crystal; functional; interfacial energy [J m⁻²]
film of Dy on SiGe(001); r²SCAN; -2.26
film of Ru on CdSe(10-10); r²SCAN; 1.52
Rh on AlGaSb2(110); r²SCAN; -0.900
film of Na on InAlAs2(110); r²SCAN; -0.753